reaction TiH₂F₂(g) → TiHF₂(g) + H(g)
functional: B2GP-PLYP-D3(BJ)//ωB97X-D3(BJ)
remark: not checked against measurements
BDE at 0 K: 2.32 eV

zinc-blende boron arsenide, point defect Naᵢ, charge state +1
functional: DFT-HSE06
on-site IFC of Na (isotropic): 16.3 eV/Å²

low-density a-InGaZnO₄ model with ρ = 5.53 g·cm⁻³, O atom (bonded to 2 In and 2 Zn; 3.26 Å from the defect) at an O vacancy (charge 0; the missing O was bonded to 3 In; nearest metals In at 1.8 Å, In at 2.3 Å, In at 2.3 Å, Ga at 3.6 Å and Zn at 3.6 Å)
functional: LAK on r²SCAN geometries
remark: such values missed their lab check; a learned potential made the glass
electric quadrupole coupling constant C_Q of the O-17 nucleus: -1.65 MHz

V_O filled by one H in amorphous Ga-Zn-O, Ga:Zn = 1:1, q = 0, H–Zn = 1.68 and 1.72 Å, nearest O at 2.60 Å from H
functional: DFT-r2SCAN
remark: a learned potential made the glass
Bader charge of the hydrogen atom: -0.44 e

B6O (space group R-3m)
functional: rev-vdW-DF2
maximum phonon frequency without LO-TO splitting: 1151 1/cm
zero-point energy: 0.136 eV per atom
phonon entropy at 298 K per mole of formula units: 36.9 J/(mol K)

amorphous SiCN:H with a hydrogen content of 21 at.% (simulation cell Si₄₆N₃₂C₂₆H₂₈), reaction Si-N + NH3 → Si-NH2 + H-N of one molecule with one Si-N bond, at a representative 1.73 Å Si–N bond, attacked Si coordinated by 1 H, 2 N and 1 C, leaving N by 3 Si at 123° and 126° to the bond
functional: rev-vdW-DF2 on r²SCAN+rVV10 geometries
remark: barely checked against measurements; the glass is a bond-switching model; other bonds change too; this glass's gap and easiest reactions may be those of defects; probably about 0.2 eV too low, to judge by coupled cluster on molecules; includes the molecule's move from another atom, where it may react more easily; the attacked bond doesn't fully break
reaction barrier measured from the molecule's most stable state beside the bond: 1.08 eV

Al at the Σ11 (113)[11̄0] symmetric tilt grain boundary of fcc Cu, solute coverage of one atom per 0.85 nm²
functional: DFT-r2SCAN
remark: this method missed its lab check
energy change on moving the solute from a substitutional site in bulk Cu to the most stable segregation site: -0.10 eV

Ta(CH₃CH(CH₂)CH₃)Cl₄(ad) → TaCl₄(ad) + CH₃CH(CH₂)CH₃(ad) on Al₃Ta(110) (Al-terminated)
functional: r²SCAN+rVV10//rev-vdW-DF2
remark: this method puts whole depositions too far uphill; the program warned about an electronic state
reaction energy relative to isolated adsorbed species, without coadsorbate interactions: -0.86 eV

cleavage of the Y–O bond by aqueous HF₂⁻ in the Y(OH)₂(H₂O)-OY(OH)₂(H₂O) cluster model of Y₂O₃, 3 added explicit waters, c(etchant) = 1 mol/L, via initial addition of the new group to the metal
functional: PBE0-D3(BJ)/SMD//B3LYP-D4
remark: this method missed its lab check; the change with temperature is unreliable; the metal has fewer neighbors than in many solids, so may react far more easily than its film; the metal may hold too few waters; ωB97M-V's barriers on metals are below measured ones; forms with a further bridge, which can be much lower, were left out
log10 of the Eyring rate constant per bond (s⁻¹) at 80 °C and 1 M etchant: 7.3

Ir (iridium) (space group Fm3̄m, #225), (111)[112̄] shear with a fixed superimposed hydrostatic pressure of 8 GPa, other stresses relaxed to their hydrostatic values, stress and strain in excess of the hydrostatic preload
functional: DFT-r2SCAN
remark: past the first instability in r2SCAN
bond length d of the most stretched Ir–Ir pair at a shear strain of 12.2%: 2.875 Å
bond length d of the most stretched Ir–Ir pair at a shear strain of 14%: 2.905 Å
bond length d of the most stretched Ir–Ir pair at a shear strain of 15.2%: 2.928 Å
bond length d of the most stretched Ir–Ir pair at a shear strain of 17.5%: 2.970 Å
bond length d of the most stretched Ir–Ir pair at a shear strain of 21%: 3.041 Å

baddeleyite-type hafnium oxide, Hᵢ–Nᵢ complex, charge 0, atom: Hf with 7 O at 2.11 to 2.25 Å and 1 N at 2.20 Å, 2.2 Å from the defect
functional: PBEsol ΔSCF on r²SCAN geometries
remark: such values missed their lab check, which had only other elements; the frozen core may make Hf's shifts 10 to 20% too large
EB(Hf 4f) − EB(Hf 4f, perfect crystal): -0.01 eV

MoSi₂ (molybdenum disilicide), step along [3-31] on the (110) surface, C11b structure, unreconstructed, one layer high, from the vicinal (5 4 -3) surface with terraces 10.2 Å wide
functional: r²SCAN+rVV10 on rescaled PBEsol geometries
remark: this method missed its lab check
energy to form one repeat length of step edge: 1112 meV
step line energy: 142.0 meV/Å

planar-constrained hexagonal h-AlN with 8.33% of the cations replaced by Sc, wz (0001) in-plane lattice, ε∥ = -1%, 1 SQS, Al₄₄Sc₄N₄₈
functional: DFT-PBEsol
remark: not checked against measurements
energy referenced to the wurtzite film: 418.0 meV per formula unit

amorphous Ga-Zn oxide (Ga:Zn = 5:1), O atom (neighbours Ga at 1.86 Å (which has 5 O), Ga at 1.89 Å (5 O), Zn at 1.98 Å (5 O); 3.01 Å from the defect) at interstitial H (charge -1; as H on metal; nearest metals Ga at 1.6 Å, Ga at 2.4 Å, Ga at 2.9 Å, Ga at 3.0 Å and Zn at 3.1 Å)
functional: DFT-r2SCAN
remark: not checked against measurements; a learned potential made the glass; usually not the lowest form at this charge; without the cell's charged background, about 0.2 eV higher per unit of positive charge; with the core hole its sign may differ
initial-state O 1s core-level shift (CLS) from the mean O binding energy in the defect-free film: -0.53 eV
initial-state O 1s core-level shift (CLS) from the same atom's binding energy in the pristine structure: -0.63 eV

rutile germanium dioxide (space group P4₂/mnm, #136), V_Ge–V_O complex, ground-state structure at each charge state q
functional: DD-r²SCAN
remark: the supercell may bias an open shell's anisotropy; not checked against measurements
slope of defect formation energy vs. (001) biaxial tensile strain, charge state -1, Fermi level at VBM: -199 meV/%
dE_f/dε for uniaxial stress ∥ [100] (ε > 0 in tension, q = -1, EF = E_VBM, min. over orientations): -62 meV/%
formation energy change per unit tensile strain under [100] uniaxial stress, highest value over orientations, q = -1, EF at the valence band maximum: -42 meV/%

4H-silicon carbide, point defect Ca_Si, at the k site of Si, total magnetic moment 1 μ_B for q = -1 and 0 μ_B for q = -2
functional: HISS
remark: from an extrapolated curve; such barriers missed their lab check, and real ones can be far lower
classical hole trapping barrier from configuration-coordinate potential energy curves, defect charge -2 before capture: 1.03 eV